| Crystal | Space group | System | Functional | Calculated Eg (direct) [eV] | observed |
|---|---|---|---|---|---|
| ZnSe | F-43m | on the lattice of ZnS | GW (G0W0 from PBE) | 3.166 | unstrained ZnSe (wurtzite, P63mc): band gap 2.8 eV |